{"compound": "P substituting for Si at the coincidence interface of C54 TiSi2(001) with Si-terminated 3C-SiC(111)", "system": "1 solute per 0.59 nm², 3:7 surface-cell coincidence, twist 10.7°, SiC strain 1.6% and 1%, axes set so that a < b < c", "method": "DFT (r2SCAN)", "remark": "not checked against measurements; an idealized interface, with no sites tried inside the SiC; includes a transfer of charge that parted faces wouldn't have", "surface segregation energy from a substitutional site in bulk TiSi2 to the SiC fracture surface (negative if favorable) [eV]": -0.76}